Calculated properties

According to DFT-r2SCAN, Sc4Ni3Ga (space group R-3m) (remark: metallic, and in good metals electrons carry most of the heat) has a Pugh's ratio B/G of 2.20, a v<sub>l</sub> of 5.68 km s⁻¹, a S-wave velocity V<sub>S</sub> of 3.03 km s⁻¹, an average speed of sound of 3.38 km s⁻¹, a characteristic Debye temperature Θ of 396 K and a minimal lattice thermal conductivity (k<sub>min</sub>) of 1.0 W m-1 K-1.
According to DFT-r2SCAN, MgAl2 (space group Fd-3m) (remark: metallic, and in good metals electrons carry most of the heat) has a Pugh's ratio B/G of 1.94, a v<sub>l</sub> of 7.04 km s⁻¹, a S-wave velocity V<sub>S</sub> of 3.89 km s⁻¹, an average speed of sound of 4.34 km s⁻¹, a characteristic Debye temperature Θ of 489 K and a minimal lattice thermal conductivity (k<sub>min</sub>) of 1.2 W m-1 K-1.
At the r2SCAN+U level, CuNi<sub>9</sub>O<sub>10</sub> (space group #2) shows a Pugh's ratio B/G of 2.20, a v<sub>l</sub> of 7.02 km s⁻¹, a S-wave velocity V<sub>S</sub> of 3.73 km s⁻¹, an average speed of sound of 4.17 km s⁻¹, a characteristic Debye temperature Θ of 593 K and a minimal lattice thermal conductivity (k<sub>min</sub>) of 1.8 W m-1 K-1.
At the r2SCAN+rVV10 level, Dy(NO<sub>3</sub>)<sub>3</sub> (space group #14) shows a Pugh's ratio B/G of 1.80, a v<sub>l</sub> of 3.67 km s⁻¹, a S-wave velocity V<sub>S</sub> of 2.08 km s⁻¹, an average speed of sound of 2.31 km s⁻¹, a characteristic Debye temperature Θ of 299 K and a minimal lattice thermal conductivity (k<sub>min</sub>) of 0.83 W m-1 K-1.
According to r2SCAN+rVV10, SrGaBi (space group #62) (remark: metallic, and in good metals electrons carry most of the heat) has a Pugh's ratio B/G of 2.10, a v<sub>l</sub> of 2.99 km s⁻¹, a S-wave velocity V<sub>S</sub> of 1.62 km s⁻¹, an average speed of sound of 1.80 km s⁻¹, a characteristic Debye temperature Θ of 170 K and a minimal lattice thermal conductivity (k<sub>min</sub>) of 0.35 W m-1 K-1.
At the DFT-r2SCAN level, Ca<sub>5</sub>AgGa<sub>2</sub> (space group #140) (remark: metallic, and in good metals electrons carry most of the heat) shows a Pugh's ratio B/G of 3.01, a v<sub>l</sub> of 3.74 km s⁻¹, a S-wave velocity V<sub>S</sub> of 1.80 km s⁻¹, an average speed of sound of 2.02 km s⁻¹, a characteristic Debye temperature Θ of 195 K and a minimal lattice thermal conductivity (k<sub>min</sub>) of 0.43 W m-1 K-1.
At the r2SCAN+rVV10 level, KNdTe<sub>2</sub> (space group #166) shows a Pugh's ratio B/G of 1.59, a v<sub>l</sub> of 3.36 km s⁻¹, a S-wave velocity V<sub>S</sub> of 1.96 km s⁻¹, an average speed of sound of 2.18 km s⁻¹, a characteristic Debye temperature Θ of 195 K and a minimal lattice thermal conductivity (k<sub>min</sub>) of 0.37 W m-1 K-1.
At the DFT-r2SCAN level, V6RuRh (space group Cmmm) (remark: metallic, and in good metals electrons carry most of the heat) shows a Pugh's ratio B/G of 2.57, a v<sub>l</sub> of 6.68 km s⁻¹, a S-wave velocity V<sub>S</sub> of 3.38 km s⁻¹, an average speed of sound of 3.79 km s⁻¹, a characteristic Debye temperature Θ of 478 K and a minimal lattice thermal conductivity (k<sub>min</sub>) of 1.3 W m-1 K-1.